DFT results

## NiInSn (Ima2)
HSE06 hybrid DFT results
density of states within about 0.4 eV of the Fermi energy: 0.331 states/eV per atom
frequency of the highest optical mode at Γ in the computed cell: 202.8 cm⁻¹

## Ge2Sc (Fmmm)
GGA-PBEsol results
density of states within about 0.4 eV of the Fermi energy: 0.655 states/eV per atom
free-carrier plasma energy averaged over all directions: 6.410 eV
directionally averaged resistivity–mean free path product: 9.020 10⁻¹⁶ Ω m²

## CsCl-type LuZn
LDA+U results
density of states within about 0.4 eV of the Fermi energy: 0.799 states/eV per atom

## Pt2B (I4/mcm), on the lattice of Co2B
r2SCAN+rVV10 results
density of states within about 0.4 eV of the Fermi energy: 0.296 states/eV per atom

## MnAu (P4/mmm)
optB88-vdW results
density of states within about 0.4 eV of the Fermi energy: 0.658 states/eV per atom
maximum atom-resolved spin moment: 3.832 μB
expt.: ordered moment 4.6 μB (CsCl type, tetragonally distorted at room temperature, for Mn, extrapolated to 0 K)

## La2TaNb3Ru6 (I4mm)
GGA-PBEsol results
density of states within about 0.4 eV of the Fermi energy: 0.668 states/eV per atom
shear modulus (VRH average): 58.07 GPa
aggregate Young's modulus Y (VRH): 154.0 GPa
frequency of the highest optical mode at Γ in the computed cell: 249.4 cm⁻¹
VRH Poisson's ratio: 0.326
longitudinal sound speed in the polycrystalline material: 4.600 km s⁻¹

## Zr2Pt2S2Te5Se (Cm)
DFT-LDA results
density of states within about 0.4 eV of the Fermi energy: 0.280 states/eV per atom

## MgIr3 (Imm2)
HSE06 hybrid DFT results
density of states within about 0.4 eV of the Fermi energy: 0.392 states/eV per atom

## Nb8CuAg3 (I4mm)
r2SCAN meta-GGA results
density of states within about 0.4 eV of the Fermi energy: 0.787 states/eV per atom
shear modulus (VRH average): 28.28 GPa
aggregate Young's modulus Y (VRH): 80.22 GPa
frequency of the highest optical mode at Γ in the computed cell: 236.6 cm⁻¹
Nb2Cu–Nb2Ag mixing energy (P4/nmm endmembers as reference): 13.62 meV/atom
VRH Poisson's ratio: 0.418

## W (Pm-3n)
revTPSS results
density of states within about 0.4 eV of the Fermi energy: 0.431 states/eV per atom

## Zr4TaAl (Amm2)
r2SCAN+rVV10 results
density of states within about 0.4 eV of the Fermi energy: 0.984 states/eV per atom

## Cu9SnRh2 (Immm)
GGA-PBEsol results
density of states within about 0.4 eV of the Fermi energy: 0.525 states/eV per atom
shear modulus (VRH average): 50.54 GPa
aggregate Young's modulus Y (VRH): 137.9 GPa
frequency of the highest optical mode at Γ in the computed cell: 246.5 cm⁻¹
Cu3Sn–Cu3Rh mixing energy (I4/mmm endmembers as reference): -19.84 meV/atom
VRH Poisson's ratio: 0.365

## Sr4Cd3AgIn4 (Pm)
r2SCAN meta-GGA results
density of states within about 0.4 eV of the Fermi energy: 0.385 states/eV per atom
frequency of the highest optical mode at Γ in the computed cell: 149.5 cm⁻¹
SrAgIn–SrCdIn mixing energy (Imm2 endmembers as reference): -4.395 meV/atom

## V2Ni4Al3Ga3 (I4/mmm)
GGA-PBEsol results
density of states within about 0.4 eV of the Fermi energy: 0.522 states/eV per atom

## TiAl3 (Fmmm)
DFT-LDA results
density of states within about 0.4 eV of the Fermi energy: 0.469 states/eV per atom

## ZrTiO2 (P321)
GGA-PBEsol results
density of states within about 0.4 eV of the Fermi energy: 0.218 states/eV per atom
shear modulus (VRH average): 127.4 GPa
aggregate Young's modulus Y (VRH): 320.9 GPa
frequency of the highest optical mode at Γ in the computed cell: 597.1 cm⁻¹
TiO–ZrO mixing energy (P-62m endmembers as reference): 42.04 meV/atom
VRH Poisson's ratio: 0.260

## BaSrCuO2Se (I4/mmm), +1.5% biaxial strain in the (001) plane
HSE06 hybrid DFT results
density of states within about 0.4 eV of the Fermi energy: 0.261 states/eV per atom
E(ε) − E(0): 5.369 meV/atom
average in-plane stress (σxx + σyy)/2 (tensile > 0): 2.906 GPa

## Nb4Si3GeSe4 (I-42m)
r2SCAN+D3(BJ) results
density of states within about 0.4 eV of the Fermi energy: 0.410 states/eV per atom
frequency of the highest optical mode at Γ in the computed cell: 485.9 cm⁻¹

## TiCrRu4Ir2 (Cmmm)
revTPSS results
density of states within about 0.4 eV of the Fermi energy: 0.986 states/eV per atom

## Ti4C (Pm-3m)
r2SCAN meta-GGA results
density of states within about 0.4 eV of the Fermi energy: 1.353 states/eV per atom
frequency of the highest optical mode at Γ in the computed cell: 603.6 cm⁻¹

## FrPtH2 (Cmcm)
r2SCAN meta-GGA results
density of states within about 0.4 eV of the Fermi energy: 0.127 states/eV per atom
frequency of the highest optical mode at Γ in the computed cell: 1672 cm⁻¹

## TaVIr10 (C2/m)
mBEEF results
density of states within about 0.4 eV of the Fermi energy: 0.653 states/eV per atom

## GaAl7N4As4 (R3m), on the lattice of GaAl7N4P4
optB88-vdW results
density of states within about 0.4 eV of the Fermi energy: 0.110 states/eV per atom

## PtPd3Mn4 (I4/mmm), -1.2% uniaxial strain along [100]
HSE06 hybrid DFT results
density of states within about 0.4 eV of the Fermi energy: 0.255 states/eV per atom
maximum atom-resolved spin moment: 4.479 μB
E(ε) − E(0): 0.856 meV/atom
σ_uniaxial (tensile > 0): -1.530 GPa